First-principles data

crystal, symmetry, system, functional, remark, result
NbSb2, C2/m, -, PBEsol, -, shortest nearest-neighbor distance 2.791 Å
wurtzite AlAs, P63mc, "neutral Al vacancy (VAl), 72-atom simulation cell, Al-rich chemical potentials", r2SCAN+D4, doubtful: it includes the strain energy of another functional's geometry, formation energy E_f 4.71 eV
Hg4SSe2Te, Amm2, "Cu on the Hg site (CuHg) (next to 2 Se and 2 Te), 25% Cu doping", LDA, -, calculated gap between the highest occupied and lowest unoccupied levels 0.000 eV
hexagonal NiSb, -, "(11-20)-oriented surface, t_film = 5.9 Å", PBE, -, surface energy 1.10 J m⁻²
B4W, Immm, +1.5% biaxial strain in the (001) plane, PBE, -, mean density of states in a window of roughly ±0.4 eV centred on EF 0.110 states/eV per atom
C2NbZr, R-3m, -, PBEsol, -, mean density of states in a window of roughly ±0.2 eV centred on EF 0.314 states/eV per atom; average Fermi velocity 6.306 10⁵ m/s
3R-CaSi2, R-3m, "Ge substituting for Si, under -1.2% of biaxial strain in the (0001) plane, 1 in 32", LDA, doubtful, mean density of states in a window of roughly ±0.4 eV centred on EF 0.216 states/eV per atom
CoCu, P-6m2, "(11-20)-oriented surface, t_film = 8.6 Å", PBEsol, -, mean NN distance 2.367 Å; slab thickness d between the centres of the outermost atoms 7.371 Å; shortest nearest-neighbor distance 2.272 Å
Cd3Se4Zn, Cm, "(010)-oriented surface, t_film = 4.2 Å", HSE06@PBE, -, electron affinity 3.41 eV
C4Hf2NbTa, C2/m, "neutral Hf vacancy (VHf) (site 3 of 3), 32-site supercell", r²SCAN, -, average nearest-neighbor outward relaxation at the defect site 0.065 Å; maximum change in position of a host atom 0.086 Å
GaAl2N3, P63mc, "neutral Al vacancy (site 2 of 2), 48-atom cell, from the pure elements", LDA, doubtful: it includes the strain energy of another functional's geometry, formation energy E_f 9.70 eV
C6TaV4W, P-6, -, AM05, doubtful: it includes the strain energy of another functional's geometry, formation energy per atom -0.15 eV per atom